Calculated properties

DFT-PBEsol gives TaW6 (Fmmm) a density of states within about 0.2 eV of the Fermi energy of 0.385 states/eV per atom.
PBE+SOC predicts that Re3N (P-6m2) (+3% biaxial strain in the (11-20) plane) has a density of states within about 0.2 eV of the Fermi energy of 0.491 states/eV per atom and an avg. Fermi velocity v_F of 5.306 10⁵ m/s.
DFT-PBEsol gives Pb3Ge5 (C222) a density of states within about 0.2 eV of the Fermi energy of 0.457 states/eV per atom.
DFT-PBE gives Hf3Zr2C2N3 (Cm) (+1.5% (100) biaxial strain) a density of states within about 0.2 eV of the Fermi energy of 0.248 states/eV per atom, a strain energy per atom of 8.771 meV/atom and a mean in-plane normal stress in the tension-positive convention of 7.612 GPa.